Calculated properties

1. Cr3Pt2Au3 (Cmmm): LDA (remark: not the ground state; doubtful: it includes the strain energy of another functional's geometry) energy of mixing from Cr3Pt5 and Cr3Au5 in the Cmmm structure 50.69 meV/atom
2. wurtzite zinc monoxide (P63mc), Co-on-Zn substitution (Co_{Zn}), site fraction 1/24: HLE16 net spin moment of the cell 3.023 μB, largest spin moment on one atom 2.535 μB
3. SnZn2Sb2 (I4cm), (100) face, film 4.2 angstroms in thickness: PBEsol mean distance to the nearest neighbour 2.611 Å, distance between the film's outermost nuclei 3.203 Å, shortest distance between two atoms 2.411 Å
4. Cs2TaSI5 (I4mm), P-on-S substitution (P_{S}), site fraction 1/4: DD-RSH-CAM (remark: doubtful) calculated widest gap near the Fermi level 1.414 eV, calculated gap between filled and empty levels 1.414 eV
5. trirutile MgBi2O6, Zr-on-Bi substitution (Zr_{Bi}), site fraction 1/8: vdW-DF2 (remark: doubtful: it includes the strain energy of another functional's geometry) substitution energy -8.1 eV
6. SnGe (R3m): PBEsol density of states within about 0.4 eV of the Fermi level 0.077 states/eV per atom
7. MoSi3C4 (Cm), (010) face, film 4.6 angstroms in thickness: PBEsol density of states within about 0.2 eV of the Fermi level 0.249 states/eV per atom
8. LaPtAu3 (Imm2): r2SCAN transverse speed of sound in a polycrystal 0.986 km/s, elastic Debye temperature 120.9 K
9. InAl2As2Sb (I-4m2), Ge-on-As substitution (Ge_{As}), site fraction 1/10: SevenNet-0 (machine-learned potential) substitution energy 0.8 eV
10. Mn4GaGe (Cmcm): LDA density of states within about 0.4 eV of the Fermi level 0.990 states/eV per atom, spin polarisation near the Fermi level -37.92 %, largest spin moment on one atom 3.684 μB
11. CaGa2As2O7 (R32), neutral As monovacancy (V_{As}), 36-atom simulation cell: HSE06 calculated widest gap near the Fermi level 2.953 eV, calculated gap between filled and empty levels 1.345 eV, net spin moment of the cell 1 μB, largest spin moment on one atom 0.758 μB
12. CoAsTe (P213), (001) face, film 14.8 angstroms in thickness: HSE06 calculated band gap 1.0 eV
13. W2V4O11N (Cm): HSEsol density of states within about 0.4 eV of the Fermi level 0.007 states/eV per atom, largest spin moment on one atom 1.599 μB
14. OsTlOCl4 (C2/m), atomically thin sheet, 2L: mBEEF (remark: doubtful) work function 7.0 eV
15. V7Sn (I4/mmm): HSE12s density of states within about 0.4 eV of the Fermi level 0.774 states/eV per atom
16. AgCu4AuSn2 (Amm2), neutral Cu-on-Au antisite, 32-atom cell, from the pure elements: PBEsol formation energy 0.2 eV
17. Ta6NbN7 (Pm): HSE06 density of states within about 0.4 eV of the Fermi level 0.027 states/eV per atom
18. Y3AsS2 (Immm): mBEEF calculated band gap 0.0 eV
19. TiCu2Al (P4mm), neutral Ti monovacancy (V_{Ti}) (site 3 of 3), 48-atom simulation cell: LDA density of states within about 0.4 eV of the Fermi level 0.568 states/eV per atom
20. Ti3TaWC5 (R3m), neutral C monovacancy (V_{C}) (site 4 of 5), 40-atom simulation cell: r2SCAN+rVV10+SOC density of states within about 0.4 eV of the Fermi level 0.270 states/eV per atom
21. Ti2NAs (R3m): PBEsol formation energy -1.4 eV/atom
22. Ga2TeS (P-3m1), atomically thin sheet, layer count 1: HSE06+D3 (remark: doubtful) electron affinity 3.5 eV
23. wurtzite indium monophosphide (P63mc), Na-on-In substitution (Na_{In}), site fraction 1/18: r2SCAN (remark: doubtful: the moment doesn't fit the electron count, so bands are partly filled on this k-mesh) net spin moment of the cell 1.25 μB, largest spin moment on one atom 0.194 μB
24. Sr2Bi2O2Te3 (C2/m), (010) face, film 4.2 angstroms in thickness: PBEsol surface energy 0.4 J/m2
25. MgPtPdGe (F-43m), Si-on-Ge substitution (Si_{Ge}), site fraction 1/8: GAM density of states within about 0.4 eV of the Fermi level 0.443 states/eV per atom
26. wolframite-type magnesium molybdate, Ga-on-Mo substitution (Ga_{Mo}), site fraction 1/4: r2SCAN net spin moment of the cell 3 μB, largest spin moment on one atom 0.791 μB
27. kesterite-type Cu2ZnGeTe4, Na-on-Zn substitution (Na_{Zn}), site fraction 1/4: r2SCAN lattice constant a 6.025 Å, lattice constant c 12.20 Å, mean distance from the doped site to its 4 nearest neighbours 2.864 Å, change in volume per atom 1.742 %
28. MnFeGe (Pmmn), Co-on-Fe substitution (Co_{Fe}), site fraction 1/8: BEEF-vdW (remark: doubtful: it includes the strain energy of another functional's geometry) substitution energy 0.1 eV
29. Ba2HgAsBi (Cmc21): r2SCAN volume 36 Å³/atom
30. Mn5Si (P-62m), (10-10) face, film 3.7 angstroms in thickness: PET-OMat-S (machine-learned potential) surface energy 2.7 J/m2
31. wolframite-type FeMoO4 (P2/c), (110) surface, 7.1 Å film: HSE06 (remark: doubtful) calculated band gap 0.6 eV
32. BaAu3Bi3 (P63/m), (0001) face, film 9.6 angstroms in thickness: r2SCAN (remark: doubtful: it includes the strain energy of another functional's geometry) surface energy 0.5 J/m2